## gas-phase reaction TeI2 → TeI + I
PBE0-D3(BJ) results
remark: spin-orbit coupling is treated only roughly
bond dissociation enthalpy at 298 K: 153.5 kJ mol⁻¹
reaction entropy at 298 K and 1 bar: 113 J/(mol K)

## CpH adsorbed on Si-terminated hexagonal MoSi2(10-11)
rev-vdW-DF2 results
ZPE change on adsorption: 0.06 eV
net Bader charge of the adsorbate: -1.09 e
ΔΦ_ads at an area of 1.07 nm² per adsorbate: -0.62 eV
highest unscaled harmonic adsorbate frequency ω_max: 3106 cm⁻¹

## an adlayer of CHC on Si-terminated CoSi2(111), 1.12 nm² cell
r2SCAN+rVV10//rev-vdW-DF2 results
remark: not checked against measurements; the surface itself rearranges; lies above a mixture of thinner and denser layers in rev-vdW-DF2
mean reaction energy per adsorbate for forming the adlayer from CH4(g) and H2(g), at 10.8 nm⁻²: 4.19 eV

## rock salt GaN with Sc on 45.8% of the cation sites, stress-free, one quasi-random Ga26Sc22N48 cell
DFT-LDA results
unit-cell edge length a: 4.309 Å

## a-In–Ga–Zn–O with cation ratio In:Ga:Zn = 10:1:1, In atom (bonded to 6 O at 2.10 to 2.36 Å), melt-quench model no. 4, without defects
r2SCAN meta-GGA results
remark: such values missed their lab check, which had only other elements; a learned potential made the glass
QCC C_Q for In-115: -237 MHz
asymmetry parameter η of the electric field gradient tensor: 0.37

## dried amorphous SiO2 surface with strained, exposed Si and a free OH density of 1.4 nm⁻², C atom (in C6H10; bonded to 2 C, and to Si of the surface) of reacted 3-hexyne (inserted into a surface Si-O bond), surface coverage 0.69 nm⁻²
r2SCAN ΔSCF on r2SCAN+rVV10 geometries results
remark: not checked against measurements; one small patch, and a learned potential made the glass; the surface is metastable, as it has a lower form; other products may be lower
core-level C 1s binding-energy shift (relative to C bonded to 2 C in gaseous hexyne): -0.53 eV
initial-state part of the C 1s shift (relative to C bonded to 2 C in gaseous hexyne): 0.69 eV
final-state (screening) part of the C 1s shift (relative to C bonded to 2 C in gaseous hexyne): -1.22 eV

## a-Al2O3 slab with 7.2 surface OH per nm², reaction O-[C3H9Si]* + GaCl3 → O-GaCl2* + [C3H9Si]Cl at a full inhibitor layer of (dimethylamino)trimethylsilane (bound by SiMe3(NMe2) + H* → SiC3H9* + C2H7N; 2.7 per nm²), less one molecule per cell,, cell footprint 1.11 nm², gas pressure set to 10 Pa
transition-state theory on HSE06-D3(BJ)//r2SCAN+rVV10 results
remark: not checked against measurements; one patch of a glass that a learned potential made; the slab has a lower form; with estimated vibrations
log10 of net reaction events per site per second at 150 °C, disregarding competing reactions: -12.1
log10 of net reaction events per site per second at 250 °C, disregarding competing reactions: -7.3
log10 of net reaction events per site per second at 350 °C, disregarding competing reactions: -4.0

## amorphous SiOCN with 11 at.% H (Si40O40N18C10H14 model), reaction Si-O + H2 → Si-H + H-O of one molecule with one Si-O bond, single typical site: bond length 1.63 Å, Si under attack with 3 O and 1 C neighbors, departing O with 2 Si neighbors and a bond angle of 160°
r2SCAN+rVV10 results
remark: this method missed its lab check on reaction energies; the glass is a bond-switching model
net reaction energy E_rxn (reference: molecule in vacuum and empty glass matrix, negative values favorable): 2.20 eV

## Ru(0001) surface with a 1/4 ML p(2×2) oxygen adlayer in hcp hollow sites, N atom (bonded to N, and to Ru of the surface) of intact adsorbed N2, surface coverage 0.99 nm⁻²
r2SCAN ΔSCF on r2SCAN+rVV10 geometries results
remark: not checked against measurements
ΔE_B(N 1s) vs. N bonded to N in N2(g), Φ of the adsorbate-free surface added: -4.38 eV
initial-state term of ΔE_B(N 1s) relative to N bonded to N in gaseous N2 (adsorbate-free work function φ added to the surface E_B): 1.10 eV
final-state part of ΔBE(N 1s) vs. N bonded to N in N2(g) (work function Φ of the adsorbate-free surface added): -5.48 eV

## zinc–strontium neutral-atom pair in isolation, zero of energy at infinitely separated atoms, lowest electronic state obtained
scalar-relativistic CCSD(T) results
remark: not checked against measurements
interaction energy at a separation of 0.4 Å: 3480.8 eV
interaction energy at a separation of 0.45 Å: 2485.9 eV
interaction energy at a separation of 0.5 Å: 1815.7 eV
interaction energy at a separation of 0.6 Å: 1035.3 eV
interaction energy at a separation of 0.7 Å: 569.1 eV
interaction energy at a separation of 0.8 Å: 327.9 eV

## gaseous CuH2, name: copper dihydride
binary-encounter-Bethe (BEB) theory on Hartree-Fock orbitals with an ωB97M-V threshold results
remark: not checked against measurements; its ionization threshold is unsure; Hartree-Fock's electronic state may differ from DFT's
electron-impact total ionization cross section (TICS) at 70 eV: 4.00 Å²
electron-impact total ionization cross section (TICS) at 100 eV: 3.92 Å²
electron-impact total ionization cross section (TICS) at 200 eV: 3.32 Å²
electron-impact total ionization cross section (TICS) at 500 eV: 2.20 Å²
electron-impact total ionization cross section (TICS) at 1000 eV: 1.43 Å²

## gas-phase dissociative ionization e⁻ + AlMe2(OSiMe3) → AlMe(OSiMe3)⁺ (rearranged) + CH3 + 2 e⁻
B2GP-PLYP-D3(BJ)//ωB97X-D3(BJ) results
remark: not checked against measurements
reaction threshold energy from thermochemistry at 0 K: 9.66 eV

## a-SiOC (9 at.% C, H-free, Si42C10O64 supercell), reaction Si-C + H2O → Si-OH + H-C of one molecule with one Si-C bond, at a representative 1.89 Å Si–C bond, with the attacked Si coordinated by 3 O and 1 C, and the leaving C by 4 Si at 107°, 114° and 117° to that bond
PBE0-D3(BJ) on r2SCAN+rVV10 geometries results
remark: barely checked against measurements; the glass is a bond-switching model; probably about 0.2 eV too low, to judge by coupled cluster on molecules
TS energy (relative to the isolated molecule and bare glass): 2.56 eV
activation energy relative to the molecule's lowest-energy state next to the bond: 2.59 eV

## gas-phase dissociation AlMe2(OEt)⁻ → AlMe(OEt) + CH3⁻
ωB97M-V//ωB97X-D3(BJ) results
remark: not checked against measurements; the ion is at best metastable
D(0 K): 3.38 eV

## a-In–Ga–Zn–O with cation ratio In:Ga:Zn = 4:2:3, O atom (bonded to 2 In and 1 Zn; 2.98 Å from the defect) at interstitial H (charge +1; as a hydroxyl; nearest metals Zn at 2.4 Å, In at 2.5 Å, Zn at 2.6 Å, In at 2.7 Å and Ga at 3.0 Å)
HSE06 on r2SCAN geometries results
remark: such values missed their lab check; a learned potential made the glass
¹⁷O C_Q: 4.36 MHz

## gaseous Rh(O2CH)2, name: bis(formato)rhodium
ωB97X-D3(BJ) results
Hirshfeld charge of the rhodium atom: 0.57 e
Hirshfeld charge on each formato ligand: -0.29 e
Hirshfeld ρ_s(Rh): 0.97
Hirshfeld spin population on each formato ligand: 0.02